Calculated properties

According to HSE06+BSE, SrSnF<sub>6</sub> (#149) (sheared by +3.6% between the [11-20] and [1-100] axes) has a binding energy of the lowest direct exciton of 2.879 eV, an energy of the lowest bright exciton of 5.564 eV and a refractive index at 589 nm with excitons of 1.483.

According to HSE06+BSE, Sr<sub>2</sub>LuSbO<sub>6</sub> (#12) (remark: doubtful) has a binding energy of the lowest direct exciton of 0.678 eV and a refractive index at 589 nm with excitons of 1.973.

At the HSE06+BSE level, Si<sub>2</sub>S<sub>3</sub>O (#5) (biaxially strained by +1% in the (010) plane) shows a binding energy of the lowest direct exciton of 0.540 eV and a refractive index at 589 nm with excitons of 2.279.

At the HSE06+BSE level, ZnCd<sub>3</sub>O<sub>8</sub> (#148) shows a binding energy of the lowest direct exciton of 0.795 eV, an energy of the lowest bright exciton of 2.886 eV and a refractive index at 589 nm with excitons of 2.027.

According to HSE06+BSE, KAs4O6Cl (P6/mmm) has a binding energy of the lowest direct exciton of 0.784 eV, an energy of the lowest bright exciton of 3.984 eV and a refractive index at 589 nm with excitons of 2.057.

At the HSE06+BSE level, tin tetrachloride (#215) shows a binding energy of the lowest direct exciton of 2.302 eV and an energy of the lowest bright exciton of 2.956 eV.

At the G0W0+BSE level, K<sub>4</sub>H<sub>2</sub>ClBr (#10) (pressure: 8 GPa) shows a binding energy of the lowest direct exciton of 0.952 eV, an energy of the lowest bright exciton of 6.405 eV and a refractive index at 589 nm with excitons of 1.729.

At the HSE06+BSE level, Li<sub>4</sub>OCl<sub>2</sub> (#139) shows a binding energy of the lowest direct exciton of 0.796 eV, an energy of the lowest bright exciton of 6.334 eV and a refractive index at 589 nm with excitons of 1.864.

According to HSE06+BSE, LaLuSi2O7 (C2) (on the lattice of YLuSi2O7) (remark: doubtful) has a binding energy of the lowest direct exciton of 0.845 eV, an energy of the lowest bright exciton of 5.892 eV and a refractive index at 589 nm with excitons of 1.840.

According to HSE06+BSE, KHBr<sub>2</sub> (#194) has a binding energy of the lowest direct exciton of 1.371 eV, an energy of the lowest bright exciton of 4.394 eV and a refractive index at 589 nm with excitons of 1.806.

At the HSE06+BSE level, barium cyanamide (#12) shows a binding energy of the lowest direct exciton of 0.877 eV and a refractive index at 589 nm with excitons of 1.915.

According to HSE06+BSE, Li<sub>5</sub>HF<sub>4</sub> (#166) (biaxially strained by +2% in the (0001) plane) has a binding energy of the lowest direct exciton of 1.820 eV, an energy of the lowest bright exciton of 5.145 eV and a refractive index at 589 nm with excitons of 1.596.

At the HSE06+BSE level, K3HCl2 (P-3m1) (-1.5% uniaxial strain along [11-20]) shows a binding energy of the lowest direct exciton of 1.667 eV, an energy of the lowest bright exciton of 3.637 eV and a refractive index at 589 nm with excitons of 1.792.

According to HSE06+BSE, BeMg2O3 (Imm2) has a binding energy of the lowest direct exciton of 0.719 eV, an energy of the lowest bright exciton of 5.123 eV and a refractive index at 589 nm with excitons of 1.781.

At the HSE06+BSE level, M-type lutetium tantalate (#15) (biaxially strained by -0.8% in the (001) plane) (remark: doubtful) shows a binding energy of the lowest direct exciton of 0.772 eV, an energy of the lowest bright exciton of 5.262 eV and a refractive index at 589 nm with excitons of 2.193.

According to HSE06+BSE, LiAlO2 (I-42d) has a binding energy of the lowest direct exciton of 0.969 eV, an energy of the lowest bright exciton of 6.201 eV and a refractive index at 589 nm with excitons of 1.728. In experiments on LiAlO2 (phase not stated), the refractive index is 1.606 (at 589 nm, along c).